## gaseous SnHCl3⁺, doublet, cation of: trichlorohydridotin
ωB97X-D3(BJ) results
maximum Cl-Sn-H angle: 125 °